Formula  Space group  Functional  Energy of formation [eV/atom]
NaPO3NH3  #173  r2SCAN  -1.53
Li6BeZrF12  #141  r2SCAN  -3.46
Ba3CoTa2O9  #164  r2SCAN+U  -3.15
BaCuN  #15  r2SCAN  -0.49
La6MgSn2S14  #143  r2SCAN  -1.94
AuInCr4S8  #216  r2SCAN  -0.92
elpasolite Cs2NaBiF6  Fm-3m  r2SCAN  -2.86
SrBi2Te4  #166  r2SCAN+rVV10  -0.74
SnTaF7  #11  r2SCAN  -3.15
Ag2BiO3  #34  r2SCAN  -0.64
CuNiCr4Se8  F-43m  r2SCAN  -0.70
Ca3Cu2O4Br2  #139  r2SCAN+rVV10  -2.15
Na3MnF6  #14  r2SCAN+U  -2.95
Li2CuSb  #216  r2SCAN  -0.48
NdHO  #129  r2SCAN  -2.34
CePt3  #221  r2SCAN  -1.01